* pristine Ru(0001) against hydroxylated m-ZrO2(-111) carrying 4.5 μ-OH per nm², initial uptake of (ethylcyclopentadienyl)(pyrrolyl)ruthenium with no inhibitor, precursor pressure of 10 Pa: transition-state theory on optB88-vdW//r2SCAN+rVV10 (no better than guessing on published processes) (remark: r2SCAN+rVV10 missed its lab check on sticking probabilities; first steps on ideal surfaces, not a film's selectivity; the limits are for a further step that takes 1 s or no time; this approach missed its lab check on selectivity; uptake on Ru(0001) may be too high; uptake on ZrO2 is rough) lower limit of log10 of the uptake rate on Ru(0001) over that on ZrO2 (250 °C) 0.0, upper limit of log10 of the uptake rate on Ru(0001) over that on ZrO2 (250 °C) 2.8